Calculated properties

| Compound | Space group | System | Method | Result |
|---|---|---|---|---|
| (100)-oriented orthorhombic GaInNSb surface | Pmn2_1 | film thickness 7.6 Å | r²SCAN+SOC | CBM depth below vacuum 4.01 eV |
| orthorhombic ordered CdSe0.5Te0.5 | Pmn2_1 | - | BLYP | formation energy -0.62 eV per atom |